Task: estimate the HSE06-D3(BJ)//r2SCAN+rVV10 with a CCSD(T) cluster correction result for the etch step (*N)2(*NH)SiCl + HF(g) → (*N)2SiClF + *NH2 (HF breaking the Si-N back bond (to *NH)) on β-Si3N4(0001) with 6.0 Cl and 6.0 NH per nm² (1.50 nm² cell) (remark: not checked against measurements).
Answer: adsorption energy before reaction (negative if bound) -0.12 eV